Computed values

- clean Ru(0001), inhibitor layer of FC6H4NH2 (bound by FC6H4NH2 → C6H5NF* + ½ H2), lateral cell area 1.57 nm², 0.6 molecules per square nanometre: r²SCAN+rVV10 mean surface-adsorbate N-Ru bond length 2.11 Å, mean surface-adsorbate C-Ru bond length 2.27 Å, mean net Bader charge of the largest adsorbed fragment per molecule -0.71 e, Δμ per cell vs. the uninhibited surface (positive for positive end outward) 0.41 e Å